DFT results

reaction Mo(C6H6)2* → Mo(cyclo[CCHCHCHCHCH])(C6H6)* + H* on Mo(110) precovered with 1.7 C6H6 per nm², 1.75 nm² cell by rev-vdW-DF2 (remark: this method missed its lab check on clean surfaces' barriers) → activation barrier from the adsorbed reactant 0.71 eV, energy of the transition state less that on the clean surface, both relative to the gas 0.54 eV
gas-phase dissociation Se(iPr)Cl⁺ → Se(iPr) + Cl⁺ by ωB97M-V//ωB97X-D3(BJ) (remark: not checked against measurements) → dissociation energy at 0 K 7.20 eV
hydroxylated monoclinic HfO₂(1̄11) surface (2.3 terminal OH/nm², 2.3 bridging OH/nm²), N atom (bonded to 2 C and Si, and to Hf of the surface) of intact adsorbed SiMe2(NMe2)2, coverage 0.76 per nm² by r2SCAN on r2SCAN+rVV10 geometries → Bader charge of N (ground state) -1.46 e, Bader charge of N (with the core hole, counting its charge) -1.30 e, adsorbate's gain of Bader electrons with the core hole (which overstates the charge transfer) 0.14
V_O filled by two H in amorphous In-Ga-Zn-O, In:Ga:Zn = 4:1:1 by DFT-HSE06 (remark: a learned potential made the glass; not checked against measurements; the RPA puts such levels lower in energy) → standard deviation over sites of the transition level (+2/0) 0.23 eV, standard deviation over sites of the transition level (+2/0, after any downhill hop at each charge) 0.20 eV
non-crystalline SiO₂ with 4.1 surface OH groups per square nanometer, MoO2Cl2 adsorbed on a full inhibitor layer of butanoic acid (bound by nPrCOOH + OH* → C4H7O2* + H2O; 3.4 per nm²), 1.45 nm² cell by transition-state theory on r2SCAN+rVV10 (remark: not checked against measurements; one patch of a glass that a learned potential made; the slab has a lower form; with estimated vibrations) → Arrhenius activation energy of molecular desorption (400 °C) 0.77 eV, log10 of the prefactor of molecular desorption in s⁻¹ (400 °C) 17.9, log10 of the rate constant of molecular desorption in s⁻¹ (250 °C) 10.5, log10 of the rate constant of molecular desorption in s⁻¹ (400 °C) 12.2, log10 of the rate constant of molecular desorption in s⁻¹ (550 °C) 13.2
bare Ru(0001), band of the antisymmetric C-H stretch of CH3 bonded to N (the lower in wavenumber of 2 such; 4 modes per cell) at the reacting site after the step Hf(NMe2)4 → Hf(NMe2)3* + NMe2*, 1.0 nm² cell by r2SCAN+rVV10 (remark: such values missed their lab check in r2SCAN+rVV10; the product may have lower forms) → harmonic wavenumber (intensity-weighted mean) 2950 cm-1, anharmonic wavenumber (Morse estimate) 2812 cm-1, harmonic wavenumber with D in place of H 2181 cm-1
adsorbate-free Ir (111) facet, C atom (bonded to H and 2 C, and to Ir of the surface; one of 6 alike) of intact adsorbed benzene, coverage 0.98 per nm² by r2SCAN on r2SCAN+rVV10 geometries → Bader charge of C (ground state) -0.09 e, Bader charge of C (with the core hole, counting its charge) -1.17 e, adsorbate's gain of Bader electrons with the core hole (which overstates the charge transfer) 0.86, range of the initial-state C 1s shifts over the like atoms (highest less lowest) 0.29 eV
c-boron phosphide, substitutional Cr on the B site, neutral, 3 unpaired electrons by r2SCAN + T-matrix and Boltzmann transport (remark: this method missed its lab check; leaves out scattering by the defect's spin or reorientation; rough, as it's largely extrapolated to long waves; rough, as its electronic state depends on the k-points) → lattice thermal conductivity at 300 K (1e21 defects/cm³) 20.7 W/(m K)
perovskite SrTiO₃ with 6 Sr replaced by Ca in a supercell of 8 formula units, one quasi-random cell, stress-free, space group P42mc by r2SCAN+rVV10 (remark: not checked against measurements) → share of O in the valence band edge 0.95, share of Ti in the conduction band edge 0.94
4H-SiC (P63mc), vacancy of Si next to interstitial F, 4H polytype, charge -1, spin 1, on the hexagonal site of Si, about Cs symmetry, nucleus: C with 3 Si at 1.81 to 1.83 Å, with the most spin, mean of 3 alike by r2SCAN on HSE06 geometries (remark: in a test radical the isotropic part was over 25% off the all-electron value) → isotropic ¹³C hyperfine coupling a 71.9 MHz, axial ¹³C hyperfine coupling b (A∥ = a + 2b) 24.9 MHz
the gas-phase dissociative ionization e⁻ + FeH2(CO) → FeH(CO) + H⁺ + 2 e⁻ by r2SCAN-D4//ωB97X-D3(BJ) (remark: not checked against measurements; a ground state's spin is unsure) → thermochemical threshold energy at 0 K 15.20 eV
Σ9 [11̄0] (552)/(1̄1̄2) ATGB in fcc Rh by DFT-r2SCAN (remark: not checked against measurements) → work of separation 3.88 J/m²
bare Cu(111), reaction [C2H5O]* + Hf(NEtMe)4 → NEtMe* + [C2H5O]Hf(NEtMe)3 (Hf(NEtMe)4 = tetrakis(ethylmethylamido)hafnium) at a full inhibitor layer of ethanol (bound by EtOH → C2H5O* + ½ H2; 4.7 per nm²), 1.48 nm² cell, gas at 10 Pa by transition-state theory on r2SCAN+rVV10 (remark: not checked against measurements; a surface atom is drawn up, over an unknown barrier; with estimated vibrations) → Arrhenius activation energy of desorption of the gaseous product (250 °C) 0.86 eV, log10 of the prefactor of desorption of the gaseous product in s⁻¹ (250 °C) 19.0, log10 of the rate constant of desorption of the gaseous product in s⁻¹ (250 °C) 10.7
gas-phase dissociative electron attachment e⁻ + HNEtMe → C2H5⁻ + NHMe, parent molecule: ethylmethylamine by ωB97M-V//ωB97X-D3(BJ) (remark: not checked against measurements) → thermochemical threshold energy at 0 K 3.68 eV
*TaF₅ + *AlI₂ → *TaF₄ + *AlFI₂ on Al-terminated Al₃Ta(110) by rev-vdW-DF2 (remark: this method puts whole depositions too far uphill) → reaction energy (each species adsorbed separately) -0.78 eV
carbon (#227), O–vacancy pair, charge 0, spin 1, about C3v symmetry, nucleus: C with 4 C at 1.49 to 1.55 Å, 1.49 Å from the atom with the most spin, mean of 3 alike by r2SCAN on HSE06 geometries → net spin on the atom (in its Voronoi cell) -0.010 electrons